Simulation summary

Within r²SCAN, Sn substituting for Hg (10-fold site) in Ba3Hg10In (C2/m) (1 in 20) is found to have a cell length a of 16.09 angstrom, a b-axis lattice constant of 10.11 angstrom, a unit cell dimension c of 5.244 angstrom, a mean dopant–neighbour distance over the 10 closest atoms of 3.358 angstrom and a ΔV/V (per-atom volumes) of 0.161 %.